Calculated properties

DFT-PBE gives tetragonal GaTiTaO6 in P42nm (at a pressure of 7.5 GPa) an atomic volume of 10.7 Å3/atom.
DFT-PBEsol gives orthorhombic RhIr3O8 in Cmmm (strained +2.25% in shear between [001] and [010]) a DOS within ~0.4 eV of E_F of 0.479 states/eV per atom, an E_strained − E_unstrained of 1.829 meV/atom and a tangential stress of 2.460 GPa.
rSCAN gives Sn2SiGe3 in Imm2 (+0.5% biaxial strain in the (001) plane) a DOS within ~0.2 eV of E_F of 0.026 states/eV per atom.
DFT (r2SCAN) gives trigonal Ti3Ta5C4 in P3m1 a unit-cell edge length a of 3.071 Å, a cell length c of 19.76 Å, a density of 11.28 g/cm^3, an average distance from each atom to its closest neighbor of 2.291 Å, a shortest Ta–neighbor distance in the first coordination shell of 2.154 Å and a first-shell Ta bond distance (max.) of 3.071 Å.